DFT results

| crystal | symmetry | theory | remark | top optical phonon [cm⁻¹] |
|---|---|---|---|---|
| Ba2 Bi2 S7 | Imma, No. 74 | MACE-MPA-0 (machine-learned potential) | without LO-TO splitting | 295 |
| Al2 Mn1 Si1 | I4/mmm, No. 139 | MACE-MPA-0 (machine-learned potential) | without LO-TO splitting | 386 |